Simulation summary

Q: What does LDA give for an isolated sheet of Sb6 Se4 Te5 [No. 12] (number of layers: 1)?
A: The valence band maximum below the vacuum level is 5.0 eV.

Q: What does HSE12s give for the Ge1 O4 Ra2(001) surface [No. 139] (film thickness 20.0 Å)?
A: The valence band maximum below the vacuum level is 3.8 eV.

Q: What does GAM give for the ordered Mg0.25Zn0.75Te(11-20) surface [No. 156] (film thickness 4.3 Å)?
A: The valence band maximum below the vacuum level is 5.6 eV.

Task: estimate the r2SCAN result for the Ge3 Si2 Sn1(110) surface [No. 36] (7.9 Å layer with hydrogen surface passivation).
Answer: valence band maximum below the vacuum level 4.8 eV

Task: estimate the N12-SX result for the Pb1 Sr3 Te4(110) surface [No. 123] (film thickness 16.4 Å).
Answer: valence band maximum below the vacuum level 4.7 eV

Task: estimate the PBEsol+U result for the (010) surface of NiV2O6 [Amm2] (8.0 Å film).
Answer: valence band maximum below the vacuum level 7.0 eV

Q: What does r²SCAN-L give for an isolated sheet of Hf2 S2 Se4 Ti1 [No. 12] (2 ML)?
A: The valence band maximum below the vacuum level is 5.7 eV.

Task: estimate the WC result for the CuPt-ordered InP0.5As0.5(11-20) surface [No. 160] (film thickness 4.2 Å).
Answer: valence band maximum below the vacuum level 5.2 eV

Q: What does BEEF-vdW give for the C1 Ge1 Si2(110) surface [No. 42] (film thickness 13.0 Å)?
A: The valence band maximum below the vacuum level is 4.9 eV.

Task: estimate the revTPSS result for the (110) surface of MgGeN2 [I-42d] (5.0 Å film).
Answer: valence band maximum below the vacuum level 5.1 eV

Task: estimate the r2SCAN result for the (001) surface of Ca2MnN3 [P-1] (11.5 Å film).
Answer: valence band maximum below the vacuum level 3.1 eV

Task: estimate the HISS result for a (010) film of BaMgF4 (about 7 Å thick, with H for the outermost F).
Answer: valence band maximum below the vacuum level 6.6 eV